First-principles data

compound & space group & case & theory & remark & result \\
\hline
δ3-MoN & - & - & optB88-vdW & - & density of states within about 0.4 eV of the Fermi energy 0.409 states/eV per atom \\
Nb$_5$TiCN$_5$ & P3m1, trigonal & external pressure of 8 GPa & TPSS & - & density of states within about 0.4 eV of the Fermi energy 0.423 states/eV per atom \\
Li3FeN2 & Ibam & - & PBE & - & density of states within about 0.4 eV of the Fermi energy 0.355 states/eV per atom; spin polarisation near the Fermi level -40.51 %; largest atomic spin magnetic moment 0.804 Bohr magnetons \\
Te & Cmmm, orthorhombic & - & r2SCAN & - & density of states within about 0.4 eV of the Fermi energy 0.549 states/eV per atom \\
TiMoN2 & P-3m1 & - & PBE & - & density of states within about 0.4 eV of the Fermi energy 0.499 states/eV per atom; spin polarisation near the Fermi level -1.47 %; largest atomic spin magnetic moment 0.286 Bohr magnetons; energy per atom referenced to the P63/mmc atomic arrangement 6.066 meV per atom \\
Ru$_2$Sr$_3$O$_7$ & I4/mmm, tetragonal & -3% strain applied along the [110] axis & PBEsol & - & density of states within about 0.4 eV of the Fermi energy 0.546 states/eV per atom; spin polarisation near the Fermi level 1.79 %; uniaxial stress (tension positive) -3.427 GPa \\
Sn$_3$Ag$_{12}$Sb & Pmm2, orthorhombic & - & PBEsol & - & density of states within about 0.4 eV of the Fermi energy 0.251 states/eV per atom \\
Sn$_3$CuAu$_2$ & P6$_3$/mcm, hexagonal & biaxially strained by +3% in the (0001) plane & r2SCAN & - & density of states within about 0.4 eV of the Fermi energy 0.350 states/eV per atom \\
NiPtSi$_2$ & Pm, monoclinic & +1.5% shear, axes [100] and [010] & PBEsol & - & density of states within about 0.4 eV of the Fermi energy 0.234 states/eV per atom; strain energy E$_s$ 0.965 meV per atom; τ$_{shear}$ 1.609 GPa \\
ordered W$_{0.375}$Mo$_{0.625}$N & P-3m1, trigonal & -1% strain applied along the [1-100] axis & PBEsol & - & density of states within about 0.4 eV of the Fermi energy 0.374 states/eV per atom; strain energy E$_s$ 1.881 meV per atom; uniaxial stress (tension positive) -5.770 GPa \\
pyrite-type OsS$_2$ & - & - & vdW-DF & doubtful & density of states within about 0.4 eV of the Fermi energy 0.077 states/eV per atom \\
Al$_{10}$WNb & P312, trigonal & biaxially strained by +3% in the (0001) plane & rVV10 & - & density of states within about 0.4 eV of the Fermi energy 0.315 states/eV per atom \\
W$_3$NbS$_8$ & Pmm2, orthorhombic & +2.4% uniaxial deformation along [001], cell otherwise fixed & PBE+D3(BJ) & - & density of states within about 0.4 eV of the Fermi energy 0.225 states/eV per atom; strain energy E$_s$ 6.949 meV per atom; uniaxial stress (tension positive) 5.283 GPa \\
SrSiSb & R3 & - & AM05 & - & density of states within about 0.4 eV of the Fermi energy 0.441 states/eV per atom \\
Zr10AlGaSn6 & P-31m & - & PBEsol & - & density of states within about 0.4 eV of the Fermi energy 0.604 states/eV per atom \\
ZrTiGe2 & Pmmn & - & PBE & - & density of states within about 0.4 eV of the Fermi energy 0.494 states/eV per atom \\